Simulation summary

## TiSi₂(s) formation via Ti(C₆H₆)₂(g) + 2 SiH₂I₂(g) → TiSi₂(s) + 2 C₆H₆(g) + 4 HI(g)
CCSD(T) with measured sublimation enthalpies and rev-vdW-DF2's formation energy of the solid results
ΔH_298K for the reaction: 0.52 eV

## reaction RuH2(PF3)4(g) + 18 AlH3(N(CH3)3)(g) → RuAl6(s) + 12 AlH2F(g) + 18 N(CH3)3(g) + 10 H2(g) + 4 PH3(g)
ωB97M-V with measured sublimation enthalpies and rev-vdW-DF2's formation energy of the solid results
remark: this method missed its lab check
ΔH_298K for the reaction: 2.10 eV